Calculated properties

Compound, Space group, Method, E_f [eV atom⁻¹], experiment
SrIn2O4, No. 62, rev-vdW-DF2, -2.1, -
Tl6SI4, No. 128, r2SCAN0, -0.7, "formation enthalpy -595.1 kJ/mol, or -0.5607 eV/atom (298 K, EMF)"